Simulation summary

With LDA, we obtain for polar o-HfO₂ co-doped on the cation sublattice with Sr (6.25%) and Nb (12.5%) (σ = 0, single SQS configuration, Hf₂₆Nb₄Sr₂O₆₄) a mean static permittivity (at fixed strain) of 24.6, a static permittivity along the long axis a (at fixed strain) of 21.3, a static permittivity along b (at fixed strain) of 28.3 and a static permittivity along the polar axis c (at fixed strain) of 24.2. Calculations on m-phase Hf₀.₅Zr₀.₅O₂ (P21/c) containing scandium at 6.25% and phosphorus at 6.25% of all cations (σ = 0, single SQS configuration, Hf₁₄Zr₁₄Sc₂P₂O₆₄) with PBEsol yield a mean static permittivity (at fixed strain) of 19.4, a lowest principal static permittivity (at fixed strain) of 16.7, a middle principal static permittivity (at fixed strain) of 19.3 and a highest principal static permittivity (at fixed strain) of 22.2. With r²SCAN+rVV10 with PBEsol's Born charges and ε∞, we obtain for perovskite BaTiO₃ with 2 K on the Ba site and 1 O vacancy in 8 formula units (most stable arrangement identified, unstressed, Cm (No. 8), pseudo-cubic frame a ≤ b ≤ c, mechanically clamped monodomain at 0 K) (remark: this method missed its lab check; the cell is polar, so this may be a frozen ferroelectric's response) a mean static permittivity of 41.9, a static permittivity along a of 50.4, a static permittivity along b of 50.4 and a static permittivity along c of 24.8. With r²SCAN+rVV10, we obtain for monoclinic (P21/c) Hf0.25Zr0.75O2 with Ga on 6.25% of the cation sites and compensating vacancies on 1.56% of the O sites (stress-free, one quasi-random Zr23Hf7Ga2O63 cell) a mean static permittivity (at fixed strain) of 18.9, a lowest principal static permittivity (at fixed strain) of 15.9, a middle principal static permittivity (at fixed strain) of 19.7 and a highest principal static permittivity (at fixed strain) of 21.2. Calculations on anatase TiO₂ co-doped with 1 Lu on Ti and 1 F on O sites per 16 formula units (lowest-energy configuration located, no residual stress, space group Pm, ideal anatase a ≤ b, single domain, 0 K, constant-strain (clamped) conditions) with r²SCAN+rVV10 with PBEsol's Born charges and ε∞ (remark: this method missed its lab check; functionals disagree on whether it's polar; the cell is polar, so this may be a frozen ferroelectric's response) yield a mean static permittivity of 62.2, a static permittivity along a of 50.7, a static permittivity along b of 110 and a static permittivity along c of 25.9. With r²SCAN+rVV10 with PBEsol's Born charges and ε∞, we obtain for a rutile-type TiO₂–ZrO₂ superlattice with (101) interfaces (1 and 3 cation planes in turn, stress-free, space group Pc, the ideal rutile cell's axes, single domain at 0 K and fixed strain) (remark: this method missed its lab check; the cell is polar, so this may be a frozen ferroelectric's response; undoped rutile TiO2 comes out much too soft) a mean static permittivity of 39.5, a static permittivity normal to the layers of 42.8, a static permittivity along a of 35.5, a static permittivity along b of 41.9 and a static permittivity along c of 41.1. Calculations on perovskite-type BaTiO₃ with 2 Gd and 1 vacancy, both on the Ba sublattice, per 8 formula units (most stable configuration found, fully relaxed (zero stress), space group P4mm, a ≤ b ≤ c in pseudocubic setting, single domain, clamped, 0 K) with PBEsol (remark: the same calculation in r2SCAN+rVV10 missed its lab check; functionals give different forms of the perovskite cell; the cell is polar, so this may be a frozen ferroelectric's response) yield a mean static permittivity of 45.1, a static permittivity along a of 58.9, a static permittivity along b of 58.9 and a static permittivity along c of 17.4. With HSE06, we obtain for Hf₀.₇₅Zr₀.₂₅O₂:Ca (6.25 cat%) in the monoclinic P21/c phase with compensating V_O on 3.12% of sites (σ = 0, single SQS configuration, Hf₂₃Zr₇Ca₂O₆₂) a mean static permittivity (at fixed strain) of 17.2, a lowest principal static permittivity (at fixed strain) of 14.9, a middle principal static permittivity (at fixed strain) of 18.0 and a highest principal static permittivity (at fixed strain) of 18.8. With r²SCAN+rVV10 with PBEsol's Born charges and ε∞, we obtain for a perovskite BaTiO₃/BaZrO₃ (111) superlattice (1 and 1 cation planes in turn, stress-free, space group Fm-3m, pseudocubic axes a ≤ b ≤ c, single domain at 0 K and fixed strain) (remark: this method missed its lab check) a mean static permittivity of 98.7, a static permittivity normal to the layers of 98.7, a static permittivity along a of 98.7, a static permittivity along b of 98.7 and a static permittivity along c of 98.7. Calculations on charge-compensated Ba-doped tetragonal HfO₂ (P42/nmc) with Ba on 6.25% of cation sites and vacancies on 3.12% of O sites (polar-phase (111) in-plane lattice, ε∥ = 0%, this phase in its lowest-energy epitaxial orientation, single quasirandom Hf₃₀Ba₂O₆₂ supercell) with LDA (remark: the same calculation in r2SCAN+rVV10 missed its lab check; the tetragonal cell is distorted, and is tetragonal only on average) yield a mean static permittivity (at fixed strain) of 27.2, a static permittivity normal to the film (at fixed strain, with its fourfold axis at about 55° to the film's normal) of 28.2, a lowest principal static permittivity (at fixed strain) of 23.5, a middle principal static permittivity (at fixed strain) of 28.3 and a highest principal static permittivity (at fixed strain) of 29.7. With r²SCAN+rVV10 with PBEsol's Born charges and ε∞, we obtain for perovskite BaTiO₃:La,Sc (1 La_Ba + 1 Sc_Ti per 8 f.u.) (1 SQS cell, unstressed, sp. gr. R3m, apc ≤ bpc ≤ cpc, monodomain, 0 K, const. strain) (remark: this method missed its lab check; the cell is polar, so this may be a frozen ferroelectric's response) a mean static permittivity of 53.1, a static permittivity along a of 53.1, a static permittivity along b of 53.1 and a static permittivity along c of 53.1. With r²SCAN+rVV10 with PBEsol's Born charges and ε∞, we obtain for the 8-formula-unit perovskite SrZrO₃ cell containing 2 Na in place of Sr and 1 vacant O site (lowest-energy config. found, stress = 0, SG Pm, pseudocubic a ≤ b ≤ c, single domain, 0 K, const. strain) (remark: this method missed its lab check; the cell is polar, so this may be a frozen ferroelectric's response; its force constants are noisier than usual) a mean static permittivity of 30.4, a static permittivity along a of 31.0, a static permittivity along b of 28.0 and a static permittivity along c of 32.4. Calculations on Ti-doped m-Hf₀.₂₅Zr₀.₇₅O₂ (P21/c), 3.12 cat% Ti (σ = 0, single SQS configuration, Zr₂₄Hf₇TiO₆₄) with r²SCAN+rVV10 yield a mean static permittivity (at fixed strain) of 19.9, a lowest principal static permittivity (at fixed strain) of 16.0, a middle principal static permittivity (at fixed strain) of 20.9 and a highest principal static permittivity (at fixed strain) of 22.8. With LDA, we obtain for the Ruddlesden–Popper (RP) compound Sr₄Hf₃O₁₀ ((001) film biaxially strained by +2%, P21/c structure, indexed on the parent RP cell with a ≤ b, single domain, clamped at constant strain, 0 K) (remark: not checked against measurements; the Ruddlesden-Popper cell can't hold tilts that may lower it) a mean static permittivity of 30.4, a static permittivity normal to the film of 17.8, a static permittivity along a of 36.8, a static permittivity along b of 36.8 and a static permittivity along c of 17.8. With PBEsol, we obtain for KNbO₃ with the perovskite structure ((111) film, ε∥ = +2% (biaxial), Cm, pc axes a ≤ b ≤ c, single domain at 0 K, clamped) (remark: the same calculation in r2SCAN+rVV10 missed its lab check; the cell is polar, so this may be a frozen ferroelectric's response) a mean static permittivity of 31.1, a static permittivity normal to the film of 31.5, a static permittivity along a of 30.9, a static permittivity along b of 31.1 and a static permittivity along c of 31.1. Calculations on polar o-Hf₀.₅Zr₀.₅O₂ co-doped on the cation sublattice with Y (6.25%) and W (3.12%) (σ = 0, single SQS configuration, Zr₁₅Hf₁₄Y₂WO₆₄) with r²SCAN+rVV10 yield a mean static permittivity (at fixed strain) of 23.7, a static permittivity along the long axis a (at fixed strain) of 20.6, a static permittivity along b (at fixed strain) of 25.9 and a static permittivity along the polar axis c (at fixed strain) of 24.6. With PBEsol, we obtain for polar o-Hf₀.₅Zr₀.₅O₂ co-doped on the cation sublattice with La (6.25%) and Ta (6.25%) ((001) layer biaxially strained by +2%, one Hf₁₄Zr₁₄La₂Ta₂O₆₄ quasirandom cell, no configurational averaging) (remark: not checked against measurements) a mean static permittivity (at fixed strain) of 30.0, a static permittivity normal to the film (at fixed strain) of 29.9, a mean optical permittivity of 5.35, a static permittivity along the long axis a (at fixed strain) of 24.0, a static permittivity along b (at fixed strain) of 36.0 and a static permittivity along the polar axis c (at fixed strain) of 29.9. With r2SCAN, we obtain for P21/c monoclinic HfO₂ in which Se occupies 6.25% of the anion sites (relaxed lattice, Hf₃₂O₆₀Se₄ simulation cell) a mean static permittivity (at fixed strain) of 20.7, a lowest principal static permittivity (at fixed strain) of 17.5, a middle principal static permittivity (at fixed strain) of 21.3 and a highest principal static permittivity (at fixed strain) of 23.3. With r²SCAN+rVV10 with PBEsol's Born charges and ε∞, we obtain for rutile-phase TiO₂ containing 1 In and 1 Sb in place of Ti atoms per 16 formula units (most stable configuration found, fully relaxed cell, P1 symmetry, parent rutile axes a ≤ b, monodomain response at 0 K and fixed strain) (remark: this method missed its lab check; the rutile cell can't hold a distortion that may lower it; functionals disagree over twofold along one direction; functionals disagree on whether it's polar; the cell is polar, so this may be a frozen ferroelectric's response; undoped rutile TiO2 comes out much too soft) a mean static permittivity of 320, a static permittivity along a of 230, a static permittivity along b of 241 and a static permittivity along c of 488. Calculations on HfO₂:Eu (18.8 cat%) in the monoclinic P21/c phase with compensating V_O on 4.69% of sites (σ = 0, single SQS configuration, Hf₂₆Eu₆O₆₁) with r2SCAN yield a mean static permittivity (at fixed strain) of 17.6, a lowest principal static permittivity (at fixed strain) of 15.5, a middle principal static permittivity (at fixed strain) of 18.2 and a highest principal static permittivity (at fixed strain) of 19.1. With LDA, we obtain for In-doped anatase TiO₂ with 1 In on the Ti sublattice and 1 H at interstitial sites per 16 f.u. (lowest-energy configuration located, no residual stress, space group Pm, ideal anatase a ≤ b, single domain, 0 K, constant-strain (clamped) conditions) (remark: the same calculation in r2SCAN+rVV10 missed its lab check; the cell is polar, so this may be a frozen ferroelectric's response) a mean static permittivity of 49.7, a static permittivity along a of 70.9, a static permittivity along b of 52.3 and a static permittivity along c of 25.8. With HSE06, we obtain for monoclinic HfO₂ of space group P21/c doped with Al (3.12% of cation sites) and Y (3.12% of cation sites), compensated by vacancies on 1.56% of O sites (σ = 0, single SQS configuration, Hf₃₀AlYO₆₃) a mean static permittivity (at fixed strain) of 17.1, a lowest principal static permittivity (at fixed strain) of 14.8, a middle principal static permittivity (at fixed strain) of 17.9 and a highest principal static permittivity (at fixed strain) of 18.5.